Simulation summary

Within PBEsol, Pb5Se3Te2 (space group Immm) is found to have a volume of 30.4 Å3/atom.

Fr5CuO2Po (space group P4/mmm) (+1.5% uniaxial strain along [110]) was studied in r2SCAN, where its volume equals 41.1 Å3/atom.